First-principles data

Within r2SCAN+rVV10, a freestanding (011)-oriented monoclinic HfO2 (P21/c) thin film with a thickness of 12 cation layers (pristine surface) (remark: not checked against measurements) is found to have a surface formation energy (mean of both faces) of 2.0 J/m^2, a relative energy with the bulk monoclinic (P21/c) phase set to zero of 384.8 meV per cation and an absolute vacuum-level difference between the two surfaces of 0.00 eV.
Within PBEsol on r2SCAN+rVV10 geometries, a freestanding (011)-oriented monoclinic ZrO2 (P21/c) thin film with a thickness of 8 cation layers (H2O coverage of 1 per 38 Å² on each side) (remark: the same calculation in r2SCAN+rVV10 missed its lab check) is found to have a surface formation energy (mean of both faces, relative to the crystal and free H2O at 0 K) of 0.7 J/m^2 and an average adsorption energy E_ads per H2O molecule, referenced to the clean slab (negative if favourable) of -1.982 eV.
a substrate-free Hf0.5Zr0.5O2 film 4 cation layers thick, cut parallel to the (110) plane of the tetragonal P42/nmc crystal (indices w.r.t. 3.6×3.6×5.2 Å cell, alt. Hf/Zr planes, clean, symmetry locked) was studied in one-shot HSE06 on r2SCAN+rVV10 orbitals and geometries (remark: not checked against measurements; keeps its phase only while its symmetry is held), where its surface formation energy (mean of both faces) equals 2.0 J/m^2 and its relative energy with the bulk monoclinic (P21/c) phase set to zero equals 955.6 meV per cation.